Formula; Space group; Method; Bulk modulus B_0 [GPa]
ZrRbCsTe₃; P2₁/c; r2SCAN; 17